The Pb_{In} defect in Ag3In2Sn in P4/mmm (1 out of 8) was studied in PBEsol (remark: doubtful), where its energy of substitution equals 0.34 eV.
The As_{Si} defect (next to 3 C) in Si3C in R3m (1 out of 21) was studied in rev-vdW-DF2 (remark: doubtful: it includes the strain energy of another functional's geometry), where its energy of substitution equals 1.07 eV.